With DFT-PBEsol, we obtain for orthorhombic Cd5Mg2Te7 in Imm2, no. 44 an average volume per atom of 33.9 A^3/atom. With N12, we obtain for orthorhombic SnCdPAs in I212121, no. 24 ((100) in-plane biaxial strain of -1%) an average volume per atom of 26.1 A^3/atom.